* ZrB2 (P6/mmm), Mn_Zr center: r²SCAN QTAIM atomic charge q(Mn) 1.01 e, local magnetic moment on Mn 3.74 μB, trace of the relaxation volume tensor -3.2 Å^3, d_min(Mn-B) 2.53 Å, d_min(Mn-Zr) 3.14 Å
* ZrC (Fm-3m), Mn_i diffusion: r²SCAN Q_Bader(Mn), lowest-energy state 0.67 e, magnetic moment of Mn in the lowest-energy state 2.46 μB, defect-induced volume change upon relaxation, lowest-energy state 18.1 Å^3, minimum Mn-C distance in the ground state 1.97 Å, minimum Mn-Zr distance in the ground state 2.38 Å
* NiSi2 (Fm-3m), Mn_Si center: r²SCAN QTAIM atomic charge q(Mn) 0.76 e, local magnetic moment on Mn 3.69 μB, trace of the relaxation volume tensor -0.7 Å^3, d_min(Mn-Ni) 2.45 Å, d_min(Mn-Si) 2.64 Å
* InAs (F-43m), Mn_In at the ISF on the (111) plane, charge -1: r²SCAN (VASP) Bader charge of Mn at the site nearest the fault plane 1.0 e, d_min(Mn–As) at the site closest to the fault plane 2.547 Å, off-center displacement of Mn at the site closest to the fault plane 0.01 Å, Bader charge on Mn in the bulk-like region far from the fault 0.9 e, shortest Mn–As bond length far from the fault 2.539 Å, off-site shift Δr(Mn) at a site remote from the fault 0.02 Å
* IrSi (Pnma), Mn_Ir center: r²SCAN QTAIM atomic charge q(Mn) 0.67 e, local magnetic moment on Mn 3.22 μB, trace of the relaxation volume tensor -0.3 Å^3, d_min(Mn-Si) 2.46 Å, d_min(Mn-Ir) 2.73 Å